DFT results

Compound, System, Theory, Remark, Result
hydroxylated m-HfO2(001) at a bridging OH coverage of 7.6 nm⁻², "C atom (in C6H17HfN2O; bonded to 3 H and N; one of 2 alike) of the adsorbed product of the step O-Hf(NEtMe)3* + H2O → O-Hf(NEtMe)2(OH)* + HNEtMe (earlier: Hf(NEtMe)4 binds at O-H and loses NEtMe as HNEtMe), coverage 0.95 per nm²", PBEsol ΔSCF on r²SCAN+rVV10 geometries, not checked against measurements; the product may have lower forms, "core-level shift of C 1s, referenced to C bonded to 3 H and N in isolated Hf(NEtMe)4, mean of 4 such atoms -0.53 eV"
"(Nb, N) co-substituted perovskite BaTiO3 (1 Nb on Ti sites and 1 N on O sites per 8 formula units)", "lowest arrangement found, stress-free, space group Cm, pseudocubic axes a ≤ b ≤ c, single domain at 0 K and fixed strain", r²SCAN+rVV10 with PBEsol's Born charges and ε∞, "this method missed its lab check; the cell is polar, so this may be a frozen ferroelectric's response", average static permittivity ⟨εs⟩ 50.3; static k-value in the a direction 61.5; static dielectric constant along b 61.5; c-axis static dielectric constant 27.8